First-principles data

an independent-particle absorption spectrum (r2SCAN+rVV10, shifted to HSE06's gap) run on Ca3Al3N5 (calcium aluminum nitride) [P-1] finished: theoretical absorption onset relative to the band gap = 0.32 eV, birefringence at 589 nm = 0.041, optical constant n at 589 nm = 2.20
ensemble Monte Carlo (on r2SCAN's valleys corrected by HSE06) run on ZnGa2GeN4 [I-42m] finished: drop in electron drift velocity from its peak to its value at twice the peak field = 33 %, peak electron drift velocity = 3.11 10⁷ cm/s, E-field to attain 90% of max. electron velocity = 130 kV/cm, electron drift mobility in the field direction from Monte Carlo simulation = 1800 cm²/Vs, field Ep at the maximum of the electron velocity-field characteristic = 180 kV/cm, average electron energy at 100 kV/cm = 0.126 eV
r2SCAN with independent particles and HSE06's gap run on Ba2WO5 (barium tungsten oxide) [Pnma] finished: Abbe number (νd) = 29.8, spread of the absorption onset energy E_onset between polarisations = 0.09 eV, high-frequency dielectric constant ε∞ in the independent-particle approximation = 4.24, maximum theoretical power conversion efficiency (PCE) of a solar absorber layer 500 nm thick = 0.0 %, abs. coeff. (589 nm) = 0.00 per μm
r2SCAN run on Sc5Ge4 (scandium germanide) [Cmce] finished: formation energy = -0.9 eV per atom
r2SCAN+U run on Na5Cu3HAs4O16 [P-1] finished: shear modulus G = 32 GPa, E-modulus = 84 GPa
MPB, on r2SCAN with the gap of HSE06 run on Sr3Hf2O7 (strontium hafnium oxide) [Cmcm] finished: shortest anomalous-dispersion wavelength λ_min of a waveguide = 585 nm
HSE06 run on layered perovskite strontium pyroniobate [Cmc21] finished: theoretical band-gap energy = 4.2 eV [experiment: band gap = 3.9 eV (layered perovskite)]
r2SCAN+DMFT at 600 K with a fixed double counting, paramagnetic, with an assumed rate for phonons run on VCr8 intermetallic [I4/mmm] (remark: with mostly assumed scattering) finished: dc resistivity ρ at T = 600 K (DMFT) = 23 uOhm cm, thermopower at 600 K from DMFT = 7.2 μV K⁻¹
r2SCAN run on NdIrGe (neodymium iridium germanide) [Pnma] finished: hardening of the highest Raman-active phonon for 1% linear compression = 9.87 cm-1
r2SCAN run on Mg6Cd3Tl [P21/m] finished: rms Fermi velocity = 8.44 10⁵ m/s, plasma frequency along the a axis = 5.03 eV, plasma frequency along the b axis = 5.29 eV, c-axis plasma frequency = 5.26 eV
full matrix elements in PBEsol, on HSE06's bands run on Sr3Ga2As4 (strontium gallium arsenide) [C2/c], carriers: electrons (remark: not converged) finished: full-matrix-element electron mobility = 120 cm²/Vs
r2SCAN run on YPd2O4 (yttrium palladium oxide) [I41/a], (211) slab finished: surface energy σ = 1.5 J/m^2